DFT results

Within AM05, Ag2In [P6_3/mmc] (2.5 GPa) is found to have a DOS within ~0.2 eV of E_F of 0.242 states/eV per atom.

Within PBE, face-centered cubic Rh (9 GPa) is found to have a DOS within ~0.2 eV of E_F of 1.218 states/eV per atom and a mean Fermi speed of 6.437 10⁵ m/s.

Within vdW-DF2, PtNiGeSi [Pmn2_1] is found to have a DOS within ~0.2 eV of E_F of 0.259 states/eV per atom.

CdFeO2 [P4/mmm] was studied in PW91+U, where its DOS within ~0.2 eV of E_F equals 0.071 states/eV per atom, its electron spin polarization in an energy window around E_F equals 63.01 % and its largest atomic spin magnetic moment equals 3.703 μ_B.

Within PBEsol, AuPb2 [I4/mcm] is found to have a DOS within ~0.2 eV of E_F of 0.391 states/eV per atom and a T_m of 596.6 K. When it is measured, the melting point is 527 K.

Within SCAN, Ti2Nb2VN5 [I4mm] (biaxial ε_∥ = -2%, (100) plane) is found to have a DOS within ~0.2 eV of E_F of 0.484 states/eV per atom.

Mn2S3 [R-3c] was studied in PBEsol (remark: not the ground state; doubtful), where its DOS within ~0.2 eV of E_F equals 0.415 states/eV per atom and its electron spin polarization in an energy window around E_F equals -79.04 %.

Ti3WIrCu5 [Amm2] (8 GPa) was studied in BLYP, where its DOS within ~0.2 eV of E_F equals 0.785 states/eV per atom.

HfSiCSn [R3m] was studied in r²SCAN+rVV10, where its DOS within ~0.2 eV of E_F equals 0.525 states/eV per atom.

Re2CuAl [Pmmm] was studied in RPBE, where its DOS within ~0.2 eV of E_F equals 0.866 states/eV per atom and its mean Fermi speed equals 4.608 10⁵ m/s.

Within r2SCAN, VGeSi [Fdd2] (+1.5% uniaxial deformation along [100]) is found to have a DOS within ~0.2 eV of E_F of 0.561 states/eV per atom, a total energy per atom referenced to zero strain of 2.798 meV/atom and a longitudinal stress in uniaxial tension (+) or compression (−) of 4.365 GPa.

Within AM05, HfW2MoN4 [P-3m1] (biaxial ε_∥ = +3%, (10-10) plane) is found to have a DOS within ~0.2 eV of E_F of 0.370 states/eV per atom.

Ta4Nb2N3 [Cm] was studied in r2SCAN, where its DOS within ~0.2 eV of E_F equals 0.343 states/eV per atom.

V6SnGe [Pm-3] (+3% biaxial strain in the (001) plane) was studied in PBE, where its DOS within ~0.2 eV of E_F equals 1.326 states/eV per atom, its total energy per atom referenced to zero strain equals 19.49 meV/atom and its mean in-plane stress σ_∥ (positive = tensile) equals 7.681 GPa.

A15 Nb3Ir was studied in PBEsol, where its DOS within ~0.2 eV of E_F equals 0.683 states/eV per atom.

VO2(R) (+3% uniaxial deformation along [100]) was studied in PBE, where its DOS within ~0.2 eV of E_F equals 0.470 states/eV per atom, its electron spin polarization in an energy window around E_F equals 96.71 % and its largest atomic spin magnetic moment equals 1.176 μ_B.